Calculated properties

* bare cubic TaN(100), distorted, surface Ta atom (bonded to 5 N, and to N of the adsorbate; 0.4 Å below the adsorbate-free surface's top heavy atom; one of 2 alike) beside intact adsorbed W(NtBu)2(NMe2)2, coverage 0.65 per nm²: RPBE ΔSCF on r2SCAN+rVV10 geometries (remark: its lab check passed, but had no case like this; the thin slab distorts; the surface is metastable, as it has a lower form; the slab is probably too thin, so it may be 0.4 eV off; at best metastable, as a reacted form is lower; a bond of the surface opens) Ta 4f7/2 BE shift from the substrate signal -0.19 eV
* Si, Al-Te pair (Al(Si)–Te(Si)), charge 0, spin 1/2, about C3v symmetry, nucleus: Si with 3 Si at 2.34 Å and 1 Te at 2.62 Å, with the most spin, mean of 3 alike: r2SCAN on HSE06 geometries (remark: the cell is far too small for this state; the isotropic part lacks core polarization) A_iso(²⁹Si) -18.1 MHz, A_dip(²⁹Si) (A∥ = A_iso + 2A_dip) -9.28 MHz
* Fe-doped Σ5 (210)[001] symmetric tilt grain boundary of bcc Mo, Mo substitutional site, 0.3 Å off the boundary plane, 1 solute/0.89 nm²: r2SCAN meta-GGA (remark: this method missed its lab check) energy change on moving the solute from a substitutional site in bulk Mo to the segregation site -0.61 eV
* hafnium zirconium oxide (HfZrO4) in Pc, Mg-N pair (Mg(Hf)–N(O)), polar orthorhombic polymorph, (001) planes occupied alternately by hafnium and zirconium, net charge +2, electron spin 1/2, at the oxygen position averaging 2.11 Å from 2 Hf and 1 Zr, symmetry close to C1: DD-PBE0 on HSE06 geometries total spin-up minus spin-down population of the Hf atoms 0.01 electrons, total spin-up minus spin-down population of the Mg atoms 0.00 electrons, total spin-up minus spin-down population of the N atoms 0.59 electrons, total spin-up minus spin-down population of the O atoms 0.38 electrons, total spin-up minus spin-down population of the Zr atoms 0.02 electrons
* (111) face of bare palladium, ordered monolayer of the thiol C4H10S (R-SH → RS* + ½ H2, R = butyl), areal density 4.36 nm⁻², 2-molecule supercell: BEEF-vdW on rev-vdW-DF2 geometries (remark: this kind of calculation missed its lab check; r2SCAN+rVV10's magnetism here may be an artefact; such changes were mostly too negative) coating-induced work function change -1.52 eV
* a-SiO2 with 2.1 OSiMe3/nm² and 2.1 OH/nm², etch step (*O)3Si(OSi(CH3)3) + HCl(g) → (*O)3SiCl + Si(CH3)3(OH)(g) (HCl replacing OSi(CH3)3), reacting Si initially has O nearest neighbors at 1.59, 1.61, 1.65 and 1.65 Å and loses its bond to the one at 1.59 Å, 1.45 nm² cell: rev-vdW-DF2//r2SCAN+rVV10 (remark: not checked against measurements; one patch of a glass that a learned potential made; one site of one small amorphous model) ΔE_ads prior to reaction (< 0 when bound) -0.38 eV, reaction energy from separated reactants to separated products 0.59 eV, ΔE_rxn from isolated reactants to adsorbed products (before desorption) 0.19 eV, E_des of the gaseous product 0.39 eV
* gaseous SeMe(iPr), name: isopropyl(methyl)selenium: binary-encounter-Bethe (BEB) theory on G0W0 levels//ωB97X-D3(BJ) (remark: this method missed its lab check) maximum of the total ionization cross section σ_ion(E) for electron collisions 17.0 Å²
* (111) face of bare aluminum, ordered monolayer of the thiol C2H6S (R-SH → RS* + ½ H2, R = ethyl), areal density 4.84 nm⁻², 1-molecule supercell: rev-vdW-DF2 (remark: this kind of calculation missed its lab check; such changes were mostly too negative; a thicker slab binds a little more weakly) coating-induced work function change -0.94 eV
* amorphous mixed oxide of indium, gallium and zinc in the atomic proportions 1:1:2, O atom (neighbours Zn at 1.87 Å (which has 3 O), Zn at 1.96 Å (4 O), Zn at 1.97 Å (5 O), In at 2.26 Å (5 O); 2.96 Å from the defect) at an O vacancy (charge +2; the missing O was bonded to 1 Ga and 2 Zn; nearest metals Zn at 2.4 Å, Zn at 2.5 Å, Ga at 3.0 Å, Zn at 3.1 Å and Ga at 3.3 Å): r2SCAN meta-GGA (remark: not checked against measurements; a learned potential made the glass; without the cell's charged background, about 0.2 eV higher per unit of positive charge; with the core hole its sign may differ) ΔEB(O 1s, initial state) with respect to the pristine-film O average 0.55 eV, initial-state O 1s core-level binding energy shift relative to the same atom in the defect-free structure 0.63 eV
* amorphous Si40O40N18C10H14 cell representing SiOCN with 11 at.% H, reaction Si-C + CH3OH → Si-OCH3 + H-C of one molecule with one Si-C bond, one typical bond, r = 1.84 Å, θ(Si–C–X) = 105°/109°/114°, nearest neighbors of attacked Si: 1 O and 3 C, of leaving C: 2 H and 2 Si: r2SCAN+rVV10 (remark: the glass is a bond-switching model) ΔZPE of the pre-reaction complex (vs. free molecule + bare glass) 0.05 eV, change in zero-point energy from the isolated gas molecule and empty glass to the transition state -0.03 eV, zero-point energy correction to the reaction energy (relative to the free gas and the empty glass) 0.14 eV
* gallium nitride (GaN), F-In pair (F(N)–In(Ga)), charge +2, atom: In with 3 N at 2.06 to 2.07 Å and 1 F at 2.27 Å, part of the defect: HSE06 ΔSCF on r2SCAN geometries (remark: such values missed their lab check, which had only other elements) In 3d BE shift referenced to the indium-on-gallium defect with charge 0 1.60 eV
* O_i in the interfacial region of SiO2 on Si(111), depth 2.9 Å in amorphous SiO2 measured from interface 1, bonds to 1 O and 1 Si in the 0 charge state and to 2 Si in the -2 state: HSE06 hybrid DFT (remark: one site in one model; includes a wider rearrangement of the stack; this method missed its lab check; includes rebonding) total mass-weighted displacement, 0/-2 17.6 amu^½ Å
* magnesium zinc selenide (MgZnSe2) in P-4m2, Be replacing Zn (Be(Zn)), ordered alloy: DD-RSH-CAM nearest-neighbour Be–Se distance, charge state +2 2.17 Å, distance of the Be atom from the lattice site, charge +2 0.41 Å, nearest-neighbour Be–Se distance, charge state 0 2.28 Å, distance of the Be atom from the lattice site, charge 0 0.00 Å
* t-phase Hf0.5Zr0.5O2 (space group P42/nmc) with 6.25 cation% Y and 3.12 cation% W, zero stress, one Zr15Hf14Y2WO64 special quasirandom structure (SQS): r2SCAN+rVV10 volume per cation 33.57 Å3
* single interstitial Ni atom in a-SnO2, charge state +3, averaged over cells: r2SCAN meta-GGA (remark: not checked against measurements; a learned potential made the glass; a saddle is unconfirmed; a lower path may be missing) migration barrier over 10 Å from the lowest-energy site 3.18 eV
* TiTaN2 in I41/amd, O trapped at a vacancy of Ta, O next to 1 Ti and 2 Ta and 3 N, one Ti atom moved from its own site to a site of Ta: r2SCAN meta-GGA (remark: the real crystal is probably full of vacancies, unlike this ideal one; rough, from a coarse k-mesh) Ω_rel 2.8 Å3